Calculated properties

Formula	Theory	Remark	Result
substitutional Cr on the S site in freestanding 2H-MoS₂ monolayer	r2SCAN+rVV10	not checked against measurements	neutral defect formation energy referenced to bcc Cr and α-S 3.78 eV
O on Se's site in free-standing monolayer WSe2 (2H) under 4% biaxial tension	r2SCAN+rVV10	not checked against measurements	formation energy for charge state q = 0, with μ_Se from solid Se and the other species referenced to O₂ gas -1.11 eV